First-principles data

1. CaInAs in R3m, rhombohedral: PET-OMAD-S (machine-learned potential) highest zone-centre vibration of the computed cell 217.7 cm⁻¹
2. (110)-oriented B2 CoAl surface in Pm3̄m, cubic, film thickness 10.0 Å: PET-OMat-S (machine-learned potential) surface energy 2.09 J/m²
3. SrO₁₀ in P4/mcc, tetragonal: PBE+D3(BJ) volume 12.9 Å³ per atom
4. ordered W₀.₅Mo₀.₅Te₂ in P6̄m2, hexagonal, Cr on the Mo site, 1/4 substitution: rev-vdW-DF2 substitution energy 0.69 eV
5. Sr₂BN₂Br in R3̄m, rhombohedral, neutral N monovacancy, vs. pure elements, 24 atoms/cell: MACE-MPA-0 (machine-learned potential) formation energy 3.32 eV
6. Co2FeSi in Fm-3m, (110) surface, 7.8 Å film: DFT (PBE) net magnetic moment 1.25 μB per atom
7. (101̄0)-oriented Al₂InGaO₆ surface in P3̄m1, trigonal, film thickness 8.2 Å: HSE06@PBE ionization potential 7.22 eV
8. SnGeTe₃Se, two-dimensional structure: PBE+SOC density of states within about 0.4 eV of the Fermi level 0.615 states/eV per atom
9. B2PN in Cm: DFT (PBE) (remark: doubtful: it includes the strain energy of another functional's geometry) formation energy -0.28 eV per atom
10. WPt3 in I4/mmm: DFT (PBEsol) density of states within about 0.2 eV of the Fermi level 0.714 states/eV per atom, mean Fermi velocity 4.133 10⁵ m/s
11. BiIr₂NbS₈, neutral Ir monovacancy (site 2 of 2) in a sheet, cell size N_atoms = 36: r2SCAN meta-GGA ionization potential 5.85 eV
12. (101)-oriented Bi₂O₂S surface in I4/mmm, tetragonal, film thickness 11.1 Å: DFT (PBEsol) (remark: doubtful: it includes the strain energy of another functional's geometry) surface energy 0.46 J/m²
13. Na₂Zn₂O₃ in P4₃2₁2, tetragonal, N on the O site (4-fold site), 1/12 substitution: r2SCAN meta-GGA substitution energy 4.53 eV
14. Pb₄SSeTe₂ in R3m, rhombohedral: DFT (PBE) elastic constant C13 32.55 GPa, elastic constant C33 65.19 GPa, elastic constant C44 39.23 GPa, Poisson's ratio (Hill average) 0.249
15. (112̄0)-oriented Cd₂HgS₂Se surface in P3m1, trigonal, film thickness 6.4 Å: RPBE (remark: doubtful: it includes the strain energy of another functional's geometry) surface energy 0.28 J/m²
16. Al₂In₂GaAs₅ in Pm, monoclinic: PET-MAD-S 1.6+D3(BJ) (machine-learned potential) volume 24.6 Å³ per atom